Computed values

## bare Ru(0001), reaction Ru(EtCp)2 → C14H17Ru* + H* (by C-H scission; Ru(EtCp)2 = bis(ethylcyclopentadienyl)ruthenium) at a full inhibitor layer of butanal (bound by butanal → C4H7O* + ½ H2; 3.8 per nm²), less one molecule per cell,, 1.57 nm² cell
rev-vdW-DF2//r2SCAN+rVV10 results
remark: not checked against measurements; the inhibitors move aside, over an unknown barrier
transition-state level, with the zero of energy at the separated reactants: -0.26 eV
activation barrier relative to the adsorbed state: 0.56 eV
TS energy on the inhibited surface relative to that on the uninhibited surface, each at its best site: 1.58 eV
energy of the adsorbed products relative to the separated reactants: -0.95 eV

## borophosphosilicate glass with three B and two P to 14 Si (modelled as Si28B6P4O75), reaction P=O + HF → P(F)-OH of one molecule with one P=O bond, at one 1.45 Å bond picked as typical, with the attacked P bonded to O at 1.45, O at 1.54, O at 1.57 and O at 1.60 Å, and the double bond's O to 1 P
PBE0-D3(BJ) on r2SCAN+rVV10 geometries results
remark: barely checked against measurements; the glass is a bond-switching model; other bonds change too; probably about 0.2 eV too low, to judge by coupled cluster on molecules; the highest of 2 saddles
saddle-point energy (isolated molecule + pristine glass taken as zero): 0.46 eV
E$_a$ (from the molecule's lowest state next to the bond): 0.61 eV

## a-Al$_2$O$_3$ with a surface OH coverage of 7.2 per nm², reaction O-H* + Mo(MeCp)(CO)2(NO) → O-Mo(CO)2(NO)* + MeCpH (Mo(MeCp)(CO)2(NO) = dicarbonyl(methylcyclopentadienyl)(nitrosyl)molybdenum) at a full inhibitor layer of acetic acid (bound by AcOH + OH* → C2H3O2* + H2O; 5.4 per nm²), less one molecule per cell,, 1.11 nm² cell
r2SCAN+rVV10 results
remark: not checked against measurements; a higher saddle may lie on the way; an unconfirmed saddle; one patch of a glass that a learned potential made; the reference layer relaxed to a lower form; the slab has a lower form
transition-state level, with the zero of energy at the separated reactants: 1.95 eV
activation barrier relative to the adsorbed state: 2.84 eV
TS energy on the inhibited surface relative to that on the uninhibited surface, each at its best site: 1.77 eV

## Ge(111) with every top Ge atom bearing a single Cl, etch step (*Ge)3GeCl + Cl(g) → (*Ge)2GeCl2 + *Ge• (Cl• breaking the Ge-Ge back bond), 1.25 nm² cell
rev-vdW-DF2//r2SCAN+rVV10 results
remark: r2SCAN+rVV10 missed its lab check on barriers; a barrierless path may exist; a lower path may exist; its electronic state is in doubt; semilocal DFT tends to lower or remove radicals' barriers; the saddle may be that of another motion; without the halogen atom's spin-orbit coupling
relative energy of the transition state, with the separated reactants as zero: -0.72 eV

## hydrogenated amorphous silicon nitride (SiN:H) with 20% H (modelled as Si44N62H26), reaction Si-N + H2O → Si-OH + H-N of one molecule with one Si-N bond, at one 1.74 Å bond picked for a low transition state, with the attacked Si bonded to 4 N, and the leaving N to 1 H and 2 Si at angles of 115° and 124° to the bond
r2SCAN on r2SCAN+rVV10 geometries results
remark: barely checked against measurements; the glass is a bond-switching model; probably about 0.2 eV too low, to judge by coupled cluster on molecules; the attacked bond doesn't fully break
saddle-point energy (isolated molecule + pristine glass taken as zero): 0.34 eV

## a-SiO$_2$ with a surface OH coverage of 4.1 per nm², reaction O-H* + Ru(acac)2(CO)2 → O-Ru(acac)(CO)2* + Hacac (Ru(acac)2(CO)2 = bis(acetylacetonato)dicarbonylruthenium) at a full inhibitor layer of (dimethylamino)trimethylsilane (bound by SiMe3(NMe2) + H* → SiC3H9* + C2H7N; 2.8 per nm²), less one molecule per cell,, 1.45 nm² cell
HSE06-D3(BJ)//r2SCAN+rVV10 results
remark: not checked against measurements; one patch of a glass that a learned potential made; the slab has a lower form; the top may be a constrained point on the way into the layer
transition-state level, with the zero of energy at the separated reactants: 0.88 eV
TS energy on the inhibited surface relative to that on the uninhibited surface, each at its best site: 1.28 eV

## SiOₓ glass (x = 1.75, simulated as Si$_{40}$O$_{70}$), reaction Si-O + H2O → Si-OH + H-O of one molecule with one Si-O bond, at one 1.62 Å bond picked as typical, with the attacked Si bonded to 4 O, and the leaving O to 2 Si at an angle of 125° to the bond
r2SCAN on r2SCAN+rVV10 geometries results
remark: barely checked against measurements; the glass is a bond-switching model; probably about 0.2 eV too low, to judge by coupled cluster on molecules; the highest of 2 saddles
saddle-point energy (isolated molecule + pristine glass taken as zero): 1.36 eV
E$_a$ (from the molecule's lowest state next to the bond): 1.66 eV

## a-HfO$_2$ with a surface OH coverage of 6.7 per nm², reaction O-H* + HfCpCl3 → O-HfCl3* + CpH (HfCpCl3 = trichloro(cyclopentadienyl)hafnium) at a full inhibitor layer of bis(dimethylamino)dimethylsilane (bound by SiMe2(NMe2)2 + H* → SiC4H12N* + C2H7N; 1.7 per nm²), less one molecule per cell,, 1.19 nm² cell
rev-vdW-DF2//r2SCAN+rVV10 results
remark: not checked against measurements; a higher saddle may lie on the way; an unconfirmed saddle; one patch of a glass that a learned potential made; other bonds change too
transition-state level, with the zero of energy at the separated reactants: -0.56 eV
activation barrier relative to the adsorbed state: 0.42 eV
TS energy on the inhibited surface relative to that on the uninhibited surface, each at its best site: 0.35 eV

## a-TiO$_2$ with a surface OH coverage of 4.1 per nm², reaction O-H* + Ru(EtCp)2 → O-Ru(EtCp)* + EtCpH (Ru(EtCp)2 = bis(ethylcyclopentadienyl)ruthenium) at a full inhibitor layer of ethanol (bound by EtOH + OH* → C2H5O* + H2O; 4.1 per nm²), less one molecule per cell,, 1.46 nm² cell
HSE06-D3(BJ)//r2SCAN+rVV10 results
remark: not checked against measurements; an unconfirmed saddle; one patch of a glass that a learned potential made
transition-state level, with the zero of energy at the separated reactants: 1.65 eV
activation barrier relative to the adsorbed state: 2.59 eV
TS energy on the inhibited surface relative to that on the uninhibited surface, each at its best site: 1.32 eV

## organosilicate glass (SiCOH) with CH3/Si = 1/3 (Si$_{30}$C$_{10}$O$_{55}$H$_{30}$ model), reaction Si-CH3 + H2O → Si-OH + CH4 of one molecule with one Si-CH3 bond, at one 1.83 Å bond picked for a low transition state, with the attacked Si bonded to 3 O and 1 C, and the leaving C to 3 H and 1 Si at angles of 110°, 111° and 112° to the bond
r2SCAN+rVV10 results
remark: barely checked against measurements; the glass is a bond-switching model; probably about 0.2 eV too low, to judge by coupled cluster on molecules
saddle-point energy (isolated molecule + pristine glass taken as zero): 1.40 eV
E$_a$ (from the molecule's lowest state next to the bond): 1.42 eV

## amorphous Si$_3$N$_4$ with 4.3 NH$_2$ and 4.3 NH per 100 Å² of surface, reaction [C2H3O2]* + Ru(tmm)(CO)3 → [C2H3O2]Ru(tmm)(CO)2* + CO (Ru(tmm)(CO)3 = tricarbonyl(trimethylenemethane)ruthenium) at a full inhibitor layer of acetic acid (bound by AcOH + NH2* → C2H3O2* + NH3; 4.3 per nm²), 1.16 nm² cell
HSE06-D3(BJ)//r2SCAN+rVV10 results
remark: not checked against measurements; an unconfirmed saddle; its edge-sharing tetrahedra may be unusually reactive; one patch of a glass that a learned potential made; the slab has a lower form
transition-state level, with the zero of energy at the separated reactants: 1.34 eV
activation barrier relative to the adsorbed state: 2.02 eV

## clean TiN(100) surface, reaction RuCp2 → C10H9Ru* + H* (by C-H scission, on the surface's metal atoms; RuCp2 = bis(cyclopentadienyl)ruthenium) at a full inhibitor layer of bis(dimethylamino)dimethylsilane (bound by SiMe2(NMe2)2 → SiC4H12N* + C2H6N*; 1.1 per nm²), less one molecule per cell,, 1.78 nm² cell
rev-vdW-DF2//r2SCAN+rVV10 results
remark: not checked against measurements; an unconfirmed saddle
transition-state level, with the zero of energy at the separated reactants: 0.31 eV
activation barrier relative to the adsorbed state: 1.00 eV
TS energy on the inhibited surface relative to that on the uninhibited surface, each at its best site: -0.52 eV

## hydroxylated ($\bar{1}$11) surface of monoclinic ZrO$_2$, with 4.5 bridging OH groups per nm², reaction [C6H6N]* + Ru(tmm)(CO)3 → [C6H6N]Ru(tmm)(CO)2* + CO (Ru(tmm)(CO)3 = tricarbonyl(trimethylenemethane)ruthenium) at a full inhibitor layer of aniline (bound by aniline + OH* → C6H6N* + H2O; 2.3 per nm²), 1.33 nm² cell
optB88-vdW//r2SCAN+rVV10 results
remark: not checked against measurements; an unconfirmed saddle
transition-state level, with the zero of energy at the separated reactants: 0.94 eV
activation barrier relative to the adsorbed state: 1.93 eV

## bare Mo(110) surface, reaction [C6H5N]H* + InMe3 → [C6H5N]InMe2* + CH4 (InMe3 = trimethylindium) at a full inhibitor layer of aniline (bound by aniline → C6H6N* + ½ H2; 2.6 per nm²), 1.54 nm² cell
rev-vdW-DF2//r2SCAN+rVV10 results
remark: not checked against measurements
transition-state level, with the zero of energy at the separated reactants: 0.79 eV
energy of the adsorbed products relative to the separated reactants: -0.84 eV
reaction energy from the separated reactants to the separated products: -0.68 eV

## bare Cu(111) surface, reaction [C12H28NSi]* + Hf(NMe2)4 → NMe2* + [C12H28NSi]Hf(NMe2)3* (Hf(NMe2)4 = tetrakis(dimethylamido)hafnium) at a full inhibitor layer of (dimethylamino)dimethyl(octyl)silane (bound by SiMe2(nOct)(NMe2) → SiC12H28N* + ½ H2; 1.3 per nm²), 1.48 nm² cell
r2SCAN+rVV10 results
remark: not checked against measurements; an unconfirmed saddle
transition-state level, with the zero of energy at the separated reactants: 1.11 eV
activation barrier relative to the adsorbed state: 1.87 eV

## Cu2O(100) with 5.6 bridging OH per nm² (a model of copper's native oxide), reaction O-H* + AlMe2(OiPr) → O-AlMe2* + iPrOH (AlMe2(OiPr) = isopropoxodimethylaluminium), 1.43 nm² cell
HSE06-D3(BJ)//r2SCAN+rVV10 results
remark: r2SCAN+rVV10 missed its lab check on barriers
transition-state level, with the zero of energy at the separated reactants: -1.37 eV

## amorphous WO$_3$ slab with a surface OH density of 4.1 per nm², modeling the native oxide on tungsten, reaction Hf(NMe2)4 → HfC8H24N4(H2)* (in which the surface's O-H bond parts, with what it took from the surface in brackets; Hf(NMe2)4 = tetrakis(dimethylamido)hafnium) at a full inhibitor layer of (dimethylamino)trimethylsilane (bound by SiMe3(NMe2) + H* → SiC3H9* + C2H7N; 2.7 per nm²), less one molecule per cell,, 1.46 nm² cell
rev-vdW-DF2//r2SCAN+rVV10 results
remark: not checked against measurements; an unconfirmed saddle; one patch of a glass that a learned potential made
transition-state level, with the zero of energy at the separated reactants: 0.50 eV
activation barrier relative to the adsorbed state: 1.16 eV

## a-HfSiO$_4$, reaction Si-O + H2O → Si-OH + H-O of one molecule with one Si-O bond, lowest found in a search over such bonds
r2SCAN on r2SCAN+rVV10 geometries results
remark: barely checked against measurements; a learned potential made the glass; probably about 0.2 eV too low, to judge by coupled cluster on molecules; the search is unsure in glasses with a metal; the attacked bond doesn't fully break
saddle-point energy (isolated molecule + pristine glass taken as zero): -0.19 eV

## a-Ta$_2$O$_5$, reaction Ta-O + H2 → Ta-H + H-O of one molecule with one Ta-O bond, at one 1.95 Å bond picked as typical, with the attacked Ta bonded to 6 O, and the leaving O to 2 Ta at an angle of 145° to the bond
r2SCAN+rVV10 results
remark: barely checked against measurements; a learned potential made the glass; other bonds change too; probably about 0.2 eV too low, to judge by coupled cluster on molecules; the search is unsure in glasses with a metal; reducing the cations instead may be far more favourable; the attacked bond doesn't fully break; a higher saddle may lie on the way; the search may have missed a lower form
saddle-point energy (isolated molecule + pristine glass taken as zero): 1.48 eV
E$_a$ (from the molecule's lowest state next to the bond): 0.68 eV

## SiOₓ glass (x = 1.5, simulated as Si$_{44}$O$_{66}$), reaction Si-Si + HF → Si-F + H-Si of one molecule with one Si-Si bond, at one 2.34 Å bond picked as typical, with the attacked Si bonded to 2 O and 2 Si, and the leaving Si to 4 Si at angles of 96°, 97° and 104° to the bond
r2SCAN+rVV10 results
remark: barely checked against measurements; the glass is a bond-switching model; other bonds change too; probably about 0.2 eV too low, to judge by coupled cluster on molecules
saddle-point energy (isolated molecule + pristine glass taken as zero): 1.22 eV
E$_a$ (from the molecule's lowest state next to the bond): 1.35 eV

## Si$_{36}$F$_8$O$_{68}$ model of FSG (SiOF) containing 7 atom % F, reaction Si-O + NH3 → Si-NH2 + H-O of one molecule with one Si-O bond, at one 1.62 Å bond picked as typical, with the attacked Si bonded to 4 O, and the leaving O to 2 Si at an angle of 141° to the bond
PBE0-D3(BJ) on r2SCAN+rVV10 geometries results
remark: barely checked against measurements; the glass is a bond-switching model; probably about 0.2 eV too low, to judge by coupled cluster on molecules
saddle-point energy (isolated molecule + pristine glass taken as zero): 1.50 eV
E$_a$ (from the molecule's lowest state next to the bond): 1.90 eV